Simulation summary

We ran HSE on a neutral Pd antisite on the In site (PdIn) in Mg3Rh2PdIn3 (P-62m) (27-atom cell) and found that its N(E) within ~0.4 eV of EF is 0.363 states/eV per atom. We ran BEEF-vdW on ScNb2Si2 (100) (P4/mbm) (6.9 Å film) and found that its calculated band gap is 0.00 eV. We ran rVV10 on a sheet of PtPdSe4 (C2/m) (2 layers) and found that its cleavage energy is 0.66 J/m^2. When Bi replacing Sb (BiSb) in GaAl2P2Sb (Imm2) (1 in 5) is calculated with B1WC, the calculated maximum bandgap in the neighbourhood of the Fermi energy is 1.423 eV and the calculated electronic gap between occupied and empty levels is 1.423 eV.